Within transition-state theory on optB88-vdW//r2SCAN+rVV10 (no better than guessing on published processes), the initial uptake of MoCl5 with no inhibitor on clean Mo(110) compared with amorphous SiO2 with an OH density of 4.1 nm⁻² (at 10 Pa precursor) (remark: r2SCAN+rVV10 missed its lab check on sticking probabilities; first steps on ideal surfaces, not a film's selectivity; one patch of a glass that a learned potential made; the slab has a lower form; this approach missed its lab check on selectivity; uptake on Mo(110) may be too high; uptake on SiO2 may be too low) is found to have a log10 of the uptake rate on Mo(110) over that on SiO2 (250 °C) of 0.0, a log10 of the uptake rate on Mo(110) over that on SiO2 (400 °C) of 0.4 and a log10 of the uptake rate on Mo(110) over that on SiO2 (550 °C) of 1.0.